Computed values

Task: estimate the PBEsol result for the (11$\bar{2}$0) surface of indium scandium selenide InScSe$_{3}$ (P6$_{3}$/mmc) (8.6 Å slab).
Answer: surface energy γ 0.28 J/m²